| Compound | System | Method | Remark | Result |
|---|---|---|---|---|
| amorphous In-Ga-Zn oxide (In:Ga:Zn = 1:4:1) | O atom (bonded to 1 In and 2 Ga; 2.82 Å from the defect) at interstitial H (charge -1; as H on metal; nearest metals Ga at 1.6 Å, Zn at 2.5 Å, Ga at 2.7 Å, In at 2.9 Å and In at 3.3 Å) | LAK on r2SCAN geometries | such values missed their lab check; a learned potential made the glass; usually not the lowest form at this charge | ¹⁷O C_Q 5.07 MHz |
| polar Pca2₁ HfO$_2$ with cation-site fractions of 12.5% In and 12.5% Ta | no applied stress, one quasirandom Hf$_{24}$In$_4$Ta$_4$O$_{64}$ supercell, single-domain homogeneous reversal by way of the T phase (P4_2/nmc) | r2SCAN+rVV10 | the tetragonal structure is no minimum here, so the path may pass by others | mean anion shift relative to the cation sublattice 0.564 Å; effective anion charge averaged over the switching path -1.95 e |
| silicon nitride wet-etch step in which aqueous HF with acetic acid breaks the Si-N bond of the model cluster Si(OH)$_3$-NH$_2$ | 3 additional explicit water molecules, 1 M preassociated etchant, associative pathway | PBE0-D3(BJ)/SMD//B3LYP-D4 | this method missed its lab check | ΔG(separated reactants → reactant complex) at 25 °C -17.2 kJ mol⁻¹; G$_{rel}$ of the 1st TS (forming Si–F bond, 25 °C, zero at separated reactants) 0.4 kJ mol⁻¹; Gibbs free energy of the intermediate (adduct) relative to the separated reactants at 25 °C -44.2 kJ mol⁻¹; ΔG$_{TS2}$ relative to the free reactants (Si-N breaking, T = 25 °C) -28.1 kJ mol⁻¹; ΔG of the product complex vs. separated reactants (25 °C) -82.8 kJ mol⁻¹ |
| the gas-phase ion-pair formation e⁻ + BF(NH2) → BF⁺ + NH2⁻ + e⁻ | - | r2SCAN-D4//ωB97X-D3(BJ) | not checked against measurements | E$_{th}$ (thermochemical, 0 K) 13.80 eV |
| In-Ga-O in the amorphous phase (In:Ga at. ratio 1:2) | In atom (with a share of the trapped electrons; neighbours O at 2.20, 2.20, 2.22 and 2.40 Å; nearest metal Ga at 2.91 Å; 1.76 Å from the defect) at an O vacancy (charge 0; the missing O was bonded to 1 In and 3 Ga; nearest metals In at 1.8 Å, Ga at 1.9 Å, Ga at 2.3 Å, Ga at 2.3 Å and Ga at 3.2 Å) | r2SCAN | not checked against measurements; a learned potential made the glass; with the core hole its sign may differ | initial-state In 1s core-level shift (CLS) from the mean In binding energy in the defect-free film 0.42 eV; In 1s binding energy shift without final-state effects, relative to the same atom in the absence of the defect 0.10 eV |
| the gas-phase protolysis SiBr4 + N2H4 → SiBr3NHNH2 + HBr | - | transition-state theory with Eckart tunneling on CCSD(T)//ωB97X-D3(BJ) | the same calculation in ωB97M-V missed its lab check on rates; its basis overbinds saddles with such heavy atoms, so the barrier is probably too low | decadic logarithm of the reaction rate constant in cm³ per molecule per second at 100 °C in the high-pressure limit -20.1; decadic logarithm of the reaction rate constant in cm³ per molecule per second at 200 °C in the high-pressure limit -18.9; decadic logarithm of the reaction rate constant in cm³ per molecule per second at 300 °C in the high-pressure limit -18.1; decadic logarithm of the reaction rate constant in cm³ per molecule per second at 400 °C in the high-pressure limit -17.5 |
| gaseous Ta(NH2)2 | name: diamidotantalum | ωB97M-V//ωB97X-D3(BJ) | - | Ta 5d AO contribution to the excess-electron MO (optimized anion) 94 %; root-mean-square (RMS) radius of the orbital occupied by the extra electron in the geometry-optimized anion 1.5 Å |
| dissociation of adsorbed RuH$_2$(PF$_3$)$_2$ into adsorbed RuH$_2$(PF$_3$) and PF$_3$ on the Al-terminated RuAl(100) surface | - | r2SCAN+rVV10//rev-vdW-DF2 | the same calculation in rev-vdW-DF2 missed its lab check | activation barrier relative to the adsorbed reactant 2.10 eV |
| gas-phase reaction MoI4 → MoI3 + I | - | a collision-limit estimate on r2SCAN-D4//PBE0-D3(BJ) with Lindemann falloff | not checked against measurements | common logarithm of an upper bound to k in s⁻¹ at 300 °C, N$_2$ bath gas at 100 Pa -6.2 |
| a-InGaZnO$_4$ | O atom (bonded to 1 Ga and 2 Zn; 3.38 Å from the defect) at an O vacancy (charge 0; the missing O was bonded to 2 In, 1 Ga and 1 Zn; nearest metals In at 1.9 Å, Zn at 2.0 Å, Ga at 2.0 Å, In at 2.1 Å and Zn at 3.3 Å) | LAK on r2SCAN geometries | such values missed their lab check; a learned potential made the glass | ¹⁷O C_Q 4.44 MHz |
| isolated neutral La–Tl atom pair | lowest electronic state found, classical scattering, repulsive part of the potential, vs. center-of-mass energy | scalar-relativistic LDA | not checked against measurements | MTCS at 100 eV 6.13 Å²; MTCS at 300 eV 3.97 Å²; MTCS at 1000 eV 2.33 Å²; MTCS at 3000 eV 1.31 Å² |
| Hf(OMe)4 adsorbed on diamond(100)-(2×1), with one H on each dimer atom | intact molecule, surface coverage 0.99 nm^-2 | r2SCAN+rVV10 | - | Bader net charge on the adsorbed molecule or its fragments -0.02 e; vacuum level shift ΔE$_{vac}$ due to adsorption -0.53 eV |
| amorphous Al$_2$O$_3$ surface bearing 7.2 OH groups per nm² | reaction O-H* + MoCl5 → O-MoCl4* + HCl at a full inhibitor layer of aniline (bound by aniline + OH* → C6H6N* + H2O; 4.5 per nm²), less one molecule per cell,, 1.11 nm² supercell | optB88-vdW//r2SCAN+rVV10 | not checked against measurements; a surface atom is drawn up, over an unknown barrier; one patch of a glass that a learned potential made; the slab has a lower form | final-state energy with products adsorbed, relative to reactants at infinite separation 0.53 eV; energy of the separated products relative to the separated reactants 0.37 eV |
| O vacancy in a stack of amorphous SiO$_2$ sandwiched between Ru(0001) electrodes, with an excess of 1.1 O per nm² | amorphous SiO$_2$ region, 3.8 Å away from the last atomic plane of the electrode at interface 2, bonded to 2×Si, 10.5×10¹³ cm⁻² | r2SCAN | one site in one model; not checked against measurements | formation energy at the Fermi energy of the electrode, using the O$_2$ molecule as the chemical potential reference 5.95 eV; ΔE(O at this site → O interstitial inside the metal electrode), negative if downhill 6.90 eV; ΔE for O transfer from this site to the nearest interface (negative = exothermic) 2.93 eV |
| 1,3-dimethylimidazol-2-ylidene adsorbed on Si(100)-(2×1), with one H on each dimer atom | coverage 0.85 per nm², intact | r2SCAN+rVV10 | - | minimum nonbonded C(ads)···Si(surf) distance 3.50 Å |
| a single W adatom on W(110) with Ti in a quarter of its top layer | - | PBEsol | the same calculation in r2SCAN+rVV10 missed its lab check on metal adatoms; the added element's arrangement is assumed | E$_{ad}$, free-atom reference (negative for exothermic adsorption) -7.643 eV |